First-principles data

## niobium (110) surface, bare before adsorption, with 3.3 × 10¹⁴ H atoms/cm² adsorbed, 0.92 nm² cell
RPBE//r2SCAN+rVV10 results
remark: r2SCAN+rVV10 missed its lab check on level shifts
WF: 4.31 eV
work function change relative to the unmodified surface: -0.08 eV

## single Ru adatom on bare rutile TiO2(110)
HSE06+D3(BJ)//r2SCAN+rVV10 results
remark: the same calculation in r2SCAN+rVV10 missed its lab check on metal adatoms; the adatom is metastable, as it's lower once it enters or rearranges the surface; depends on the slab's thickness
adatom adsorption energy E_ads (gas-phase atom as zero, negative if bound): -2.291 eV

## gaseous InOF, name: fluorooxoindium
binary-encounter-Bethe (BEB) theory on Hartree-Fock orbitals with an ωB97M-V threshold results
remark: this method missed its lab check
maximum total electron-impact ionization cross section: 6.78 Å²

## gaseous CaMe2, name: dimethylcalcium
binary-encounter-Bethe (BEB) theory on G0W0 levels//ωB97X-D3(BJ) results
remark: not checked against measurements
incident electron energy at maximum ionization cross section: 56 eV

## pre-reaction complex of the gas-phase protonolysis VOCl3 + (CH3)2NNH2 → VO(CH3N(CH3)NH)Cl2 + HCl, singlet
ωB97M-V//ωB97X-D3(BJ) results
remark: not checked against measurements
ΔH(298 K) relative to separated reactants: -65.4 kJ/mol

## the reaction Si3H8* → SiH3SiHSiH3* + H* on Si-terminated C54-TiSi2(111) precovered with 15.4 F per nm², 1.36 nm² cell
rev-vdW-DF2 results
remark: this method missed its lab check on clean surfaces' barriers; the surface itself rearranges; the layer rearranges into a lower form than its reference; an adsorbed state may be short-lived; it may split as it lands; the layer has a lower arrangement that the search missed; counts from the reactant's rearranged layer; the top may be too high, as its layer is in a higher form than the reactant's; may include a further rebuilding of the surface
ETS − EIS, with the adsorbed reactant as initial state: 2.43 eV

## the first transition state in the aqueous cleavage of the Si-N bond of Si(OH)3-NHSiH3 (a cluster model of silicon nitride) by HF2⁻, 4 further explicit waters, etchant at 1 mol/L, associative path; at this point: Si-F forms and H transfer
ωB97M-V/SMD//B3LYP-D4 results
WBI(Si–N_leaving): 0.78
partial charge on the central Si from IAO population analysis: 1.86 e
leaving N atom charge (IAO): -1.19 e
forming-bond Si–F Wiberg index: 0.19

## molybdenum monocarbide(0001) surface in P-6m2, #187, WC-type structure, 16.9 Å slab, relaxed in the 1×1 cell, cut between atomic planes 1.41 Å apart, with Mo outermost on one side and C on the other, on the side cut with Mo outermost, for the outermost Mo atom
r²SCAN results
atomic displacement along the outward surface normal from the bulk-truncated position: -0.03 Å
magnitude of the lateral shift from the unrelaxed bulk position: 0.00 Å
Bader effective charge Q: 0.64 e
minimum Mo-C distance: 2.143 Å

## the aqueous cleavage of the Si-Si bond of SiH(SiH3)2-SiH3 (a cluster model of silicon) by OH⁻, 3 further explicit waters, etchant at 1 mol/L, associative path
PBE0-D3(BJ)/SMD//B3LYP-D4 results
remark: this method missed its lab check
Gibbs free energy of activation ΔG‡ at 25 °C for the greatest climb from the reactants or any previously reached minimum: 61.0 kJ/mol
base-10 logarithm of the per-bond Eyring rate in s⁻¹ at 25 °C and an etchant concentration of 1 mol L⁻¹: 2.1

## [CrO2(C3H3O4)(OH)]⁰(aq), tetrahedral, singlet, ligand bound by 1 carboxyl O, protonated at carboxyl O; ligand, in any protonation state: malonate
ωB97M-V/SMD//B3LYP-D4 with no outer waters results
HOMO energy: -11.050 eV
energy of the lowest unoccupied molecular orbital (which may be diffuse): -1.914 eV
implicit solvation energy: -77.6 kJ/mol
μ: 7.33 D

## InP in F-43m, interstitial Cu at the P core of the perfect 60° dislocation, Burgers vector 1/2⟨110⟩, line along ⟨110⟩, glide plane (111), core structure: glide set, with a 5/7 ring and a single period, one defect per 16.7 Å of line
r²SCAN results
distance between copper and its closest atom in the bulk, charge +1: 2.38 Å
Löwdin partial charge of Cu in the bulk for the +1 charge state: 0.81 e

## a-In–Ga–Zn–O with cation ratio In:Ga:Zn = 1:2:1, Zn atom (bonded to 4 O at 1.93 to 2.04 Å) (the lower in coupling of 2 such), defect-free, quenched sample 5
LAK on r2SCAN geometries results
remark: such values missed their lab check; a learned potential made the glass
⁶⁷Zn quadrupolar coupling constant C_Q: 13.1 MHz